Within r2SCAN meta-GGA, Fe1 In1 Pt6 [P4/mmm] is found to have a number of electrons in occupied 3d states per Fe atom of 6.3, a normalized first moment of the occupied Fe 3d projected density of states about E<sub>F</sub> of -4.20 eV, a number of electrons in occupied 5d states per Pt atom of 9.0, a normalized first moment of the occupied Pt 5d projected density of states about E<sub>F</sub> of -3.40 eV, a number of electrons in occupied 5s states per In atom of 1.2 and a normalized first moment of the occupied In 5s projected density of states about E<sub>F</sub> of -6.43 eV.